{"formula": "monoclinic Ge5SSeTe3", "sg": "Cm, no. 8", "xc": "r²SCAN", "computed energy band gap [eV]": 0.63}
{"formula": "rhombohedral NaPt2S3", "sg": "R-3m, no. 166", "case": "with the lattice vectors of NaPt2Se3", "xc": "evGW0@r2SCAN", "computed energy band gap [eV]": 2.08}
{"formula": "tetragonal Hf3Te2", "sg": "I4/mmm, no. 139", "case": "(001)-plane biaxial strain: +0.75%", "xc": "HSE06+D3(BJ)", "computed energy band gap [eV]": 0.00}
{"formula": "RbClF2", "sg": "R-3m", "case": "on the lattice of KClF2", "xc": "HSE", "computed energy band gap [eV]": 5.32}
{"formula": "TaMo5", "sg": "P-3m1", "xc": "HSE", "computed energy band gap [eV]": 0.00}
{"formula": "fluorite-type cobalt disilicide", "sg": "Fm-3m, no. 225", "xc": "HISS", "computed energy band gap [eV]": 0.00}
{"formula": "tetragonal Sc2InYN4", "sg": "P4mm, no. 99", "xc": "HSE", "computed energy band gap [eV]": 1.41}
{"formula": "orthorhombic BeHg3Se2Te2", "sg": "Pmm2, no. 25", "xc": "HSE", "computed energy band gap [eV]": 0.30}